Calculations on a 2D sheet of MnPt2Se6 with r2SCAN meta-GGA yield a cell parameter a of 3.665 angstrom, a unit cell dimension b of 18.94 angstrom and a distance between the outermost atomic planes of 2.735 angstrom.
With r2SCAN meta-GGA, we obtain for Sn substituting for Ga in MnGaGe [P4/nmm] (1 in 8) a cell parameter a of 4.070 angstrom, a length of lattice vector c of 5.927 angstrom, an average distance from the impurity site to the 9 nearest atoms of 2.828 angstrom and a change in average atomic volume of 2.251 %.